First-principles data

- L12 Ni3Ge (space group Pm-3m): RPBE + Boltzmann transport with electron-phonon scattering (remark: the same calculation in r2SCAN missed its lab check) phonon-limited resistivity at 295 K 41.2 μΩ cm, electron mean free path at 295 K, as ρλ over the phonon-limited resistivity 7.14 nm
- B33 HfPt (space group Cmcm), axes a < c < b: RPBE + Boltzmann transport with electron-phonon scattering (remark: the same calculation in r2SCAN missed its lab check; the lattice has imaginary phonons at 295 K in one or more functionals) phonon-limited resistivity at 295 K (along a) 16.1 μΩ cm, phonon-limited resistivity at 295 K (along b) 27.8 μΩ cm, phonon-limited resistivity at 295 K (along c) 24.3 μΩ cm, phonon-limited resistivity at 295 K (from the conductivity's mean over directions) 21.5 μΩ cm, electron mean free path at 295 K, as ρλ over the phonon-limited resistivity 7.74 nm
- L12 NbRu3 (space group Pm-3m): PBEsol + Boltzmann transport (remark: the same calculation in r2SCAN missed its lab check; the mean free path is too short for Boltzmann transport to be reliable) phonon-limited resistivity at 295 K 11.9 μΩ cm, phonon-limited resistivity at 373 K 15.4 μΩ cm, phonon-limited resistivity at 673 K 28.8 μΩ cm
- bcc Sr: PBEsol + Boltzmann transport with electron-phonon scattering phonon-limited resistivity at 295 K 20.2 μΩ cm, electron mean free path at 295 K, as ρλ over the phonon-limited resistivity 15.0 nm
- BC$_2$Sc$_2$ (space group I4/mmm, tetragonal): r2SCAN + Boltzmann transport with electron-phonon scattering (remark: this method missed its lab check) phonon-limited resistivity at 295 K (along a) 29.6 μΩ cm, phonon-limited resistivity at 295 K (along c) 12.1 μΩ cm, phonon-limited resistivity at 295 K (from the conductivity's mean over directions) 20.0 μΩ cm, electron mean free path at 295 K, as ρλ over the phonon-limited resistivity 7.54 nm
- antifluorite PRh$_2$: RPBE + Boltzmann transport with electron-phonon scattering (remark: the same calculation in r2SCAN missed its lab check) phonon-limited resistivity at 295 K 4.40 μΩ cm, electron mean free path at 295 K, as ρλ over the phonon-limited resistivity 22.4 nm
- PtTe (space group R-3m): PBEsol + Boltzmann transport with electron-phonon scattering (remark: the same calculation in r2SCAN missed its lab check; without dispersion, so weakly bound layers or chains may lie too far apart) phonon-limited resistivity at 295 K (along a) 10.2 μΩ cm, phonon-limited resistivity at 295 K (along c) 19.7 μΩ cm, phonon-limited resistivity at 295 K (from the conductivity's mean over directions) 12.1 μΩ cm, electron mean free path at 295 K, as ρλ over the phonon-limited resistivity 8.82 nm
- LiPd (space group P-6m2): r2SCAN + Boltzmann transport (remark: this method missed its lab check) phonon-limited resistivity at 295 K (along a) 2.28 μΩ cm, phonon-limited resistivity at 295 K (along c) 9.45 μΩ cm, phonon-limited resistivity at 295 K (averaged over directions) 3.05 μΩ cm
- PtSbSr (space group P$\bar{6}$m2, hexagonal): RPBE + Boltzmann transport with electron-phonon scattering (remark: the same calculation in r2SCAN missed its lab check; without dispersion, so weakly bound layers or chains may lie too far apart) phonon-limited resistivity at 295 K (along a) 22.5 μΩ cm, phonon-limited resistivity at 295 K (along c) 119 μΩ cm, phonon-limited resistivity at 295 K (from the conductivity's mean over directions) 30.8 μΩ cm, electron mean free path at 295 K, as ρλ over the phonon-limited resistivity 4.99 nm
- CsCl-type InPd: PBEsol + Boltzmann transport with electron-phonon scattering (remark: the same calculation in r2SCAN missed its lab check) phonon-limited resistivity at 295 K 12.1 μΩ cm, electron mean free path at 295 K, as ρλ over the phonon-limited resistivity 7.34 nm
- Hf2PbC (space group P63/mmc): r2SCAN + Boltzmann transport (remark: this method missed its lab check) phonon-limited resistivity at 295 K (along a) 12.4 μΩ cm, phonon-limited resistivity at 295 K (along c) 51.4 μΩ cm, phonon-limited resistivity at 295 K (averaged over directions) 16.6 μΩ cm
- CaCu2Ge2 (space group I4/mmm): PBEsol + Boltzmann transport (remark: the same calculation in r2SCAN missed its lab check) phonon-limited resistivity at 295 K (along a) 12.1 μΩ cm, phonon-limited resistivity at 295 K (along c) 6.89 μΩ cm, phonon-limited resistivity at 295 K (averaged over directions) 9.67 μΩ cm
- AlAu$_2$Sc (space group Fm$\bar{3}$m, cubic): RPBE + Boltzmann transport (remark: the same calculation in r2SCAN missed its lab check; the phonons aren't converged; the lattice has imaginary phonons at 295 K in one or more functionals; the mean free path is too short for Boltzmann transport to be reliable) phonon-limited resistivity at 295 K 33.4 μΩ cm, phonon-limited resistivity at 373 K 41.8 μΩ cm, phonon-limited resistivity at 673 K 71.4 μΩ cm
- L12 In$_3$Sc: r2SCAN + Boltzmann transport with electron-phonon scattering (remark: this method missed its lab check) phonon-limited resistivity at 295 K 15.0 μΩ cm, electron mean free path at 295 K, as ρλ over the phonon-limited resistivity 7.39 nm
- NiAs-type RhTe: r2SCAN + Boltzmann transport (remark: this method missed its lab check) phonon-limited resistivity at 295 K (along a) 26.8 μΩ cm, phonon-limited resistivity at 295 K (along c) 21.5 μΩ cm, phonon-limited resistivity at 295 K (averaged over directions) 24.7 μΩ cm
- CsCl-type CaPd (space group Pm$\bar{3}$m, cubic): PBEsol + Boltzmann transport with electron-phonon scattering (remark: the same calculation in r2SCAN missed its lab check) phonon-limited resistivity at 295 K 7.59 μΩ cm, electron mean free path at 295 K, as ρλ over the phonon-limited resistivity 21.5 nm